Relaxed structures from a DFT study of an O vacancy near the interface of HfSiO4 on Si(001)

They can include metastable forms and reference structures, such as a clean host or a free molecule. Learned potentials proposed many of the starting structures, and made any amorphous part.

A reaction's end (H6Hf19O87Si123), relaxed in HSE06:
235
Lattice="10.8885 0 0 0 10.8885 0 -1.2979 0.0441 32.6726" pbc="T T T"
O 1.194 3.956 0.091
O 3.589 6.834 0.095
O 9.246 1.436 0.16
Si 0.241 5.242 0.466
Si 4.814 5.787 0.452
Si 5.617 10.26 0.454
Si 8.107 2.507 0.642
Si 7.419 8.666 0.644
Si 10.348 0.35 0.694
Si 2.537 7.945 0.716
Si 2.271 2.904 0.763
Si 9.323 4.192 1.742
Si 6.478 1.248 1.773
Si 6.443 6.883 1.806
Si 3.837 4.165 1.918
Si 3.834 9.54 1.857
Si 9.181 9.583 1.895
Si 1.036 1.421 2.05
Si 1.096 6.747 2.062
Si 7.883 5.498 3.096
Si 2.463 0.007 3.236
Si 5.187 2.696 3.156
Si 10.549 8.184 3.231
Si 7.848 0.037 3.288
Si 10.574 2.853 3.295
Si 5.115 8.161 3.285
Si 2.496 5.446 3.39
Si 6.56 4.093 4.504
Si 3.804 1.393 4.581
Si 9.22 1.433 4.608
Si 9.186 6.824 4.572
Si 1.077 9.533 4.574
Si 6.494 9.539 4.625
Si 1.076 4.11 4.687
Si 3.817 6.837 4.704
Si 10.61 0.039 5.92
Si 5.213 5.434 5.944
Si 5.141 0.029 5.963
Si 2.44 2.717 5.983
Si 7.873 2.776 5.96
Si 10.571 5.494 5.964
Si 2.418 8.204 5.992
Si 7.858 8.174 5.968
Si 1.073 1.36 7.338
Si 6.515 1.395 7.305
Si 3.82 4.097 7.301
Si 9.237 4.118 7.338
Si 1.05 6.839 7.323
Si 6.527 6.802 7.349
Si 3.786 9.564 7.346
Si 9.249 9.555 7.281
Si 7.882 0.016 8.64
Si 2.44 5.467 8.639
Si 2.429 0.019 8.718
Si -0.287 2.74 8.684
Si 5.168 2.749 8.669
Si 7.888 5.459 8.722
Si -0.295 8.205 8.668
Si 5.15 8.179 8.69
Si 3.822 1.399 10.034
Si 9.215 1.368 10.024
Si 1.106 4.109 10.019
Si 3.77 6.814 10.04
Si 9.254 6.849 10.046
Si 6.543 9.545 10.031
Si 6.509 4.089 10.065
Si 1.062 9.526 10.058
Si 5.187 0.034 11.378
Si 7.848 2.695 11.416
Si 2.491 2.777 11.386
Si -0.253 5.481 11.366
Si 5.139 5.467 11.401
Si 2.42 8.163 11.426
Si 7.888 8.186 11.42
Si -0.319 10.891 11.375
Si 1.1 1.375 12.632
Si 9.247 4.108 12.657
Si 3.836 9.552 12.709
Si 6.49 1.347 12.844
Si 3.834 4.115 12.824
Si 1.07 6.796 12.816
Si 6.497 6.821 12.758
Si 9.232 9.554 12.798
Si -0.24 2.746 13.931
Si 2.449 0.036 13.994
Si 7.853 5.388 14.038
Si 5.176 8.238 14.127
Si 5.161 2.741 14.237
Si 2.471 5.468 14.194
Si -0.319 8.165 14.153
Si 7.848 10.854 14.211
Si 9.311 1.436 15.307
Si 1.056 4.029 15.406
Si 9.088 6.813 15.419
Si 1.163 9.551 15.382
Si 3.678 1.373 15.498
Si 3.87 6.864 15.528
Si 6.619 4.057 15.581
Si 6.525 9.476 15.68
Si -0.116 0.175 16.589
Si -0.498 5.294 16.569
Si 5.632 5.866 16.696
Si 8.369 2.949 16.829
Si 2.751 8.515 16.804
Si 4.905 10.778 16.819
Si 2.015 2.431 16.867
Si 7.332 7.527 16.89
O 9.369 4.196 17.234
O 0.917 1.251 17.338
O 3.852 9.633 17.51
H 10.014 10.315 17.618
O 0.304 6.178 17.664
O 5.375 0.79 18.111
H 5.237 5.511 18.081
O 8.235 2.068 18.165
O 2.361 2.973 18.349
O 2.093 8.179 18.259
O 7.648 7.51 18.5
Hf 0.598 7.16 19.294
O 3.173 0.642 19.612
Si 4.805 0.986 19.608
O 9.923 8.543 19.776
O -0.345 0.45 19.852
Hf 3.216 9.409 19.883
Hf 8.82 1.725 20.038
Hf 1.542 2.102 19.979
O 9.835 5.872 20.033
O 4.16 7.719 20.067
O 5.108 2.44 20.215
O -0.109 3.239 20.201
O 7.502 0.377 20.344
O 4.359 5.046 20.254
O 1.96 6.237 20.297
O 1.28 9.226 20.286
Hf 8.255 7.273 20.372
O 8.34 3.644 20.527
Si -0.222 9.834 20.493
O 5.207 10.524 20.48
Si 3.523 6.364 20.72
Si 9.738 4.386 20.761
Si 4.272 3.615 21
O 2.73 3.173 21.078
O 7.591 8.96 21.282
Si 6.621 10.342 21.47
O 7.088 6.196 21.684
O 1.421 0.933 21.849
O 3.181 9.742 22.038
O -0.572 9.884 22.059
O 9.31 1.616 22.232
O 9.997 4.732 22.331
O 3.601 6.584 22.298
O 9.302 7.354 22.367
O 4.933 3.866 22.492
O 5.728 9.2 22.609
Si 2.686 0.277 22.691
O 6.903 0.515 22.701
O 3.829 1.356 22.912
Si 9.677 6.039 23.242
Hf 7.34 7.966 23.197
Hf -0.163 0.422 23.264
Hf 6.613 4.963 23.347
Hf 4.141 8.162 23.344
Si 8.037 1.524 23.356
O 7.324 3.023 23.466
O 5.739 6.922 23.895
H 0.067 2.746 23.999
O 2.086 8.013 24.038
O 8.275 5.879 24.08
O 1.863 10.885 24.071
Hf 4.562 2.681 24.194
O 0.057 6.189 24.203
H 0.705 2.49 24.314
O 7.848 9.141 24.644
Si 1.331 6.86 24.904
O -0.297 10.177 24.939
O 5.549 1.255 25.064
O 5.623 4.366 25.178
O 3.97 9.241 25.174
O 2.992 3.172 25.302
O 2.441 5.731 25.269
Hf 1.748 9.48 25.708
Hf 8.789 10.4 25.744
Si 2.52 4.424 26.215
O 0.909 7.754 26.182
Si 5.853 1.097 26.614
Si 4.506 9.269 26.703
O 7.423 0.756 26.884
O 9.804 1.236 26.916
O 1.063 4.297 26.934
O 5.59 8.123 27.052
Hf 5.691 4.421 27.218
O 1.204 10.72 27.151
O 5.101 10.689 27.166
O 5.565 2.495 27.326
O 8.944 9.257 27.358
O 3.578 4.623 27.457
O 3.119 9.138 27.51
O 7.609 4.707 27.74
Si 0.186 0.823 27.776
O 1.1 2.049 28.395
Si 5.778 7.652 28.614
Hf 8.397 1.133 28.655
O 5.186 6.139 28.668
Hf 0.581 4.121 28.777
O 9.555 3.221 28.89
Si 8.458 8.934 28.858
Si 8.626 4.604 28.989
O 7.368 7.724 28.952
O -0.6 0.317 29.134
O 3.494 0.865 29.07
O -0.948 5.619 29.06
O 7.835 10.302 29.443
Si 2.268 1.717 29.58
O 5.232 3.814 29.573
O 1.594 5.738 29.647
O 4.88 8.571 29.57
Hf 3.666 5.05 29.72
Hf 3.341 9.802 29.676
O 7.168 2.096 29.775
O -1.102 8.528 29.773
O 2.377 3.329 29.891
O 1.599 8.823 29.918
O 7.707 4.565 30.331
Si 6.54 3.409 30.439
Hf 0.142 7.031 30.394
O 1.531 0.707 30.615
Hf 0.164 10.123 30.716
O 3.953 5.394 31.607
O 3.841 10.28 31.573
O -0.96 6.109 31.73
H 6.549 8.306 31.95
O 6.122 3.192 31.973
O 0.399 8.434 32.039
O -1.06 10.788 32.047
H 1.674 2.252 32.339

A reaction's end (H6Hf19O87Si123), relaxed in HSE06:
235
Lattice="10.8885 0 0 0 10.8885 0 -1.2979 0.0441 32.6726" pbc="T T T"
O 1.194 3.934 0.106
O 3.588 6.815 0.091
O 9.248 1.428 0.172
Si 4.818 5.769 0.443
Si 0.249 5.226 0.479
Si 5.622 10.25 0.467
Si 10.348 0.342 0.708
Si 8.11 2.503 0.652
Si 2.548 7.926 0.735
Si 7.423 8.657 0.653
Si 2.276 2.884 0.772
Si 6.482 1.242 1.78
Si 9.328 4.185 1.752
Si 6.444 6.871 1.805
Si 3.842 4.153 1.919
Si 3.841 9.527 1.869
Si 9.183 9.573 1.906
Si 1.04 1.408 2.062
Si 1.101 6.733 2.075
Si 7.884 5.491 3.101
Si 5.19 2.688 3.163
Si 10.554 8.175 3.238
Si 2.467 10.883 3.244
Si 7.851 0.03 3.296
Si 10.578 2.846 3.303
Si 5.122 8.149 3.292
Si 2.503 5.432 3.397
Si 6.561 4.088 4.509
Si 3.805 1.387 4.586
Si 9.221 1.429 4.615
Si 9.186 6.819 4.576
Si 1.078 9.526 4.582
Si 6.496 9.533 4.63
Si 1.079 4.104 4.694
Si 3.819 6.829 4.71
Si 10.611 0.035 5.925
Si 5.215 5.43 5.95
Si 5.142 0.025 5.967
Si 2.442 2.711 5.989
Si 7.874 2.772 5.965
Si 10.572 5.49 5.967
Si 2.42 8.199 5.996
Si 7.86 8.17 5.973
Si 1.072 1.358 7.342
Si 6.513 1.394 7.307
Si 3.819 4.095 7.304
Si 9.236 4.118 7.341
Si 1.048 6.838 7.327
Si 3.785 9.563 7.349
Si 9.248 9.554 7.285
Si 6.527 6.801 7.352
Si 7.879 0.017 8.641
Si 2.439 5.467 8.64
Si 2.428 0.019 8.72
Si -0.288 2.741 8.686
Si 5.166 2.749 8.672
Si 7.888 5.46 8.724
Si -0.297 8.206 8.671
Si 5.149 8.18 8.691
Si 3.818 1.402 10.035
Si 9.211 1.372 10.023
Si 1.103 4.113 10.02
Si 3.767 6.817 10.039
Si 9.25 6.853 10.049
Si 6.539 9.549 10.032
Si 6.506 4.093 10.066
Si 1.058 9.529 10.059
Si 5.183 0.038 11.377
Si 7.845 2.7 11.414
Si 2.488 2.784 11.387
Si -0.256 5.486 11.365
Si 5.136 5.473 11.401
Si 2.417 8.167 11.424
Si 7.882 8.191 11.421
Si -0.324 10.898 11.373
Si 1.092 1.385 12.629
Si 9.242 4.114 12.655
Si 3.827 9.559 12.707
Si 6.484 1.357 12.84
Si 3.83 4.125 12.824
Si 1.066 6.803 12.813
Si 6.49 6.828 12.761
Si 9.226 9.563 12.794
Si -0.246 2.758 13.931
Si 2.439 0.047 13.987
Si 7.849 5.395 14.037
Si -0.325 8.173 14.144
Si 5.163 8.247 14.127
Si 5.158 2.752 14.235
Si 2.466 5.478 14.194
Si 7.842 10.868 14.205
Si 9.301 1.45 15.305
Si 1.047 4.047 15.407
Si 9.085 6.825 15.411
Si 1.148 9.564 15.372
Si 3.665 1.388 15.486
Si 3.856 6.877 15.534
Si 6.614 4.069 15.582
Si 6.514 9.494 15.669
Si -0.13 0.185 16.584
Si -0.499 5.32 16.576
Si 5.628 5.883 16.692
Si 8.369 2.968 16.831
Si 2.732 8.537 16.8
Si 4.891 10.796 16.804
Si 2.002 2.444 16.86
Si 7.325 7.55 16.867
O 9.366 4.219 17.235
O 0.909 1.26 17.322
O 3.84 9.65 17.497
H 10.006 10.329 17.621
O 0.301 6.211 17.666
O 5.355 0.825 18.086
H 5.249 5.533 18.081
O 8.244 2.084 18.164
O 2.338 2.983 18.345
O 2.057 8.236 18.26
O 7.647 7.545 18.475
Hf 0.577 7.2 19.304
O 3.153 0.655 19.588
Si 4.782 1.011 19.582
O 9.915 8.586 19.782
O -0.306 0.495 19.851
Hf 3.184 9.426 19.861
Hf 8.833 1.738 20.036
Hf 1.518 2.1 19.966
O 9.814 5.894 20.01
O 4.146 7.742 20.023
O 5.078 2.46 20.207
O -0.129 3.25 20.193
O 4.316 5.061 20.203
O 7.48 0.41 20.312
O 1.942 6.289 20.315
Hf 8.252 7.313 20.343
O 1.262 9.244 20.332
O 5.186 10.535 20.435
O 8.329 3.656 20.521
Si -0.242 9.878 20.542
Si 9.725 4.408 20.746
Si 3.519 6.393 20.693
Si 4.23 3.642 20.977
O 2.697 3.184 21.062
O 7.585 8.997 21.245
Si 6.594 10.357 21.412
O 7.04 6.272 21.656
O 1.493 0.926 21.87
O 3.217 9.739 22.029
O -0.673 10.009 22.059
O 9.207 1.609 22.252
O 9.986 4.766 22.306
O 3.658 6.604 22.271
O 9.288 7.38 22.348
O 4.873 3.943 22.464
O 5.733 9.218 22.577
Si 2.772 0.282 22.694
O 6.81 0.538 22.654
O 3.915 1.359 22.883
Si 7.863 1.651 23.17
Si 9.659 6.056 23.225
Hf 7.362 8.034 23.17
Hf 0.02 0.513 23.336
Hf 6.515 5.104 23.307
Hf 4.136 8.193 23.326
O 7.124 3.071 23.4
O 5.755 6.988 23.909
O 8.24 5.899 24.035
O 2.103 7.997 24.04
O 1.978 10.861 24.089
Hf 4.657 2.696 24.159
O 0.028 6.233 24.197
H -0.208 2.092 24.326
H 8.395 1.12 24.495
O 7.877 9.215 24.616
Si 1.336 6.839 24.895
O -0.248 10.171 24.933
O 5.639 1.266 25.044
O 5.632 4.423 25.181
O 2.426 5.687 25.242
O 4.003 9.201 25.19
O 3.097 3.15 25.294
Hf 1.788 9.455 25.729
Hf 8.885 10.252 25.873
Si 2.552 4.38 26.19
O 0.944 7.731 26.187
Si 5.916 1.072 26.59
Si 4.538 9.266 26.719
O 7.452 0.612 26.899
O 1.104 4.248 26.932
O 9.786 1.133 26.956
O 5.652 8.158 27.1
O 5.067 10.723 27.135
Hf 5.718 4.417 27.206
O 1.166 10.608 27.226
O 5.723 2.482 27.318
O 3.605 4.593 27.445
O 8.988 9.046 27.387
O 3.152 9.115 27.524
O 7.627 4.746 27.74
Si 0.185 0.769 27.815
O 1.106 2.002 28.392
Hf 8.387 1.104 28.68
O 5.174 6.131 28.664
Si 5.783 7.635 28.653
Hf 0.594 4.09 28.76
O 9.552 3.203 28.858
Si 8.469 8.847 28.906
Si 8.641 4.597 28.983
O 7.365 7.66 29.034
O 3.509 0.836 29.075
O -0.923 5.597 29.07
O -0.614 0.304 29.185
O 7.846 10.243 29.409
Si 2.279 1.684 29.578
O 5.253 3.791 29.57
O 1.612 5.703 29.641
O 4.883 8.553 29.606
Hf 3.677 5.018 29.707
Hf 3.338 9.778 29.696
O 7.177 2.054 29.828
O -1.092 8.492 29.827
O 2.383 3.295 29.881
O 1.603 8.78 29.939
O 7.727 4.536 30.329
Si 6.553 3.39 30.45
Hf 0.18 7 30.414
O 1.549 0.664 30.613
Hf 0.17 10.093 30.747
O 3.952 5.374 31.599
O 3.842 10.266 31.588
O -0.938 6.089 31.742
O 6.128 3.199 31.987
H 6.555 8.303 31.958
O 0.405 8.421 32.066
O -1.058 10.777 32.063
H 1.673 2.232 32.343
